DFT results

[r²SCAN+rVV10] monoclinic HAsO3 in Cc: calculated density = 4.41 g/cm^3, energy above the lowest-energy combination of other phases = 21 meV atom⁻¹, cohesive energy of the solid = 3.99 eV atom⁻¹
[r2SCAN] orthorhombic Ac2MgSiO6 in Cmc21: calculated density = 6.74 g/cm^3, energy above the lowest-energy combination of other phases = 118 meV atom⁻¹, cohesive energy of the solid = 6.40 eV atom⁻¹
[r2SCAN] monoclinic Pb2ScOsO6 in C2/m: calculated density = 9.52 g/cm^3, energy above the lowest-energy combination of other phases = 14 meV atom⁻¹, cohesive energy of the solid = 5.37 eV atom⁻¹
[r2SCAN] cubic KNbSn3 in Pm-3m: calculated density = 5.09 g/cm^3, cohesive energy of the solid = 3.44 eV atom⁻¹, electronic density of states at the Fermi level N(EF) = 0.459 per eV per atom